In0.5Ga0.5As/In0.8125Ga0.1875P on In0.375Ga0.625As(001) by HSE06 + spin-orbit coupling → conduction band discontinuity ΔE$_c$ (positive if higher in In$_{0.8125}$Ga$_{0.1875}$P) 0.322 eV, valence band discontinuity ΔE$_v$ (positive if higher in In$_{0.5}$Ga$_{0.5}$As) 0.475 eV, calculated bandgap of In$_{0.5}$Ga$_{0.5}$As 0.708 eV, calculated bandgap of In$_{0.8125}$Ga$_{0.1875}$P 1.51 eV